Simulation summary

formula & symmetry & system & functional & remark & result \\
\hline
tetragonal BaNiSnGe$_{2}$ & I4mm, no. 107 & substitutional cobalt on the nickel site, sublattice concentration 1/5 & r²SCAN & - & D(E) averaged from about 0.4 eV below to about 0.4 eV above E$_{F}$ 0.414 states/eV per atom \\
rhombohedral Fe$_{3}$B$_{7}$O$_{13}$Cl (iron chlorine boracite) & R3c, no. 161 & neutral boron vacancy (site 3 of 3), 48-atom supercell, referenced to the pure elements & r²SCAN & doubtful & energy of formation 5.54 eV \\
orthorhombic Zr$_{5}$TiZn$_{6}$ & Cmmm, no. 65 & - & HSE06 & - & D(E) averaged from about 0.4 eV below to about 0.4 eV above E$_{F}$ 0.328 states/eV per atom \\
tetragonal YRh$_{3}$P & I4mm, no. 107 & (100) surface plane, t$_{film}$ = 5.9 Å & vdW-DF-C09 & - & D(E) averaged from about 0.2 eV below to about 0.2 eV above E$_{F}$ 0.672 states/eV per atom \\
orthorhombic CuAsSe$_{2}$ & Pnma, no. 62 & neutral interstitial selenium, 32-atom supercell, referenced to the pure elements & rVV10 & - & energy of formation 1.32 eV \\
Sb2SnSe5 & P1 & neutral Sb vacancy (site 1 of 2), 32-atom cell, from the pure elements & r²SCAN+D3(BJ) & - & energy of formation 1.54 eV \\
tetragonal PtCu$_{8}$ & I4/mmm, no. 139 & (001) surface plane, t$_{film}$ = 3.6 Å & MEAM (force field) & - & surface energy γ 1.47 J m⁻² \\
tetragonal Mg$_{2}$MnCoNi$_{4}$N$_{2}$ & I4/mmm, no. 139 & - & r²SCAN & not the ground state & D$_{calc}$ 6.323 g/cm³; average nearest-neighbour interatomic distance 2.062 Å; a-axis length 5.424 Å; unit-cell parameter c 7.592 Å; average distance between Co and its 2 nearest neighbours 1.878 Å; average distance between Mn and its 2 nearest neighbours 1.918 Å \\
tetragonal SrMgLaIn & P4mm, no. 99 & - & SevenNet-0 (machine-learned potential) & - & elastic stiffness coefficient c$_{44}$ 15.44 GPa; Hill-averaged Poisson ratio 0.356; longitudinal wave velocity of the polycrystalline aggregate 3.171 km s⁻¹; transverse sound velocity v$_{t}$ of the polycrystalline aggregate 1.498 km s⁻¹; Debye temperature (elastic) 156.7 K \\
trigonal As$_{2}$Se$_{3}$ (arsenic triselenide) & P$\bar{3}$m1, no. 164 & 2D slab, 1 layer thick & rVV10 & - & reciprocal of the direction-averaged inverse hole effective mass 0.555 m_0 \\
tetragonal YRuZn$_{2}$ & I4/mmm, no. 139 & neutral yttrium-on-zinc antisite defect, 32 atoms per supercell & HSE06 & - & D(E) averaged from about 0.4 eV below to about 0.4 eV above E$_{F}$ 0.305 states/eV per atom \\
Cd4MgZn3S2Te6 & Cm & - & HSE06 & doubtful: it includes the strain energy of another functional's geometry & energy relative to the composition-weighted average of Cd$_{2}$Zn$_{2}$STe$_{3}$ and Cd$_{2}$Mg$_{2}$STe$_{3}$ in their P3m1 forms -19.64 meV/atom \\
rhombohedral ScIn$_{2}$CrO$_{6}$ & R3, no. 146 & substitutional manganese on the chromium site, sublattice concentration 1/4 & HSE06 & - & calculated widest DOS gap near the Fermi level E$_{F}$ 2.642 eV; calculated ε(lowest unoccupied) − ε(highest occupied) 2.642 eV; total spin moment m$_{s}$ of the cell 13 μ_B; highest spin magnetic moment among all atomic sites 3.528 μ_B \\
tetragonal BaGa$_{3}$Si & I4mm, no. 107 & neutral silicon vacancy, 45-atom supercell, referenced to the pure elements & PET-OMAD-S (machine-learned potential) & - & energy of formation 0.90 eV \\
hexagonal CrGe (chromium monogermanide) & P6/mmm, no. 191 & (10$\bar{1}$0) surface plane, t$_{film}$ = 14.3 Å & PBEsol & - & D(E) averaged from about 0.2 eV below to about 0.2 eV above E$_{F}$ 0.803 states/eV per atom \\
orthorhombic CuTiZrS$_{4}$ & Imma, no. 74 & - & PBEsol & - & D(E) averaged from about 0.4 eV below to about 0.4 eV above E$_{F}$ 0.448 states/eV per atom \\